DFT results

Within DFT (r2SCAN), Pd2AuCu2 (C2/m) is found to have a volume of 14.1 Å³/atom.